Simulation summary

Calculations on the Mn-Co-Al-In compound MnCo4Al2In (No. 47) with DFT-PBEsol yield an E_form of -0.23 eV atom⁻¹. With DFT-r2SCAN, we obtain for the Pd-Ni-Sn compound PdNiSn2 (No. 123) an E_form of -0.08 eV atom⁻¹. With DFT-r2SCAN, we obtain for Mg5Pd (P-62m) an E_form of -0.23 eV atom⁻¹. Calculations on ordered CaS0.25Se0.75 (No. 123) with DFT-r2SCAN yield an E_form of -2.35 eV atom⁻¹.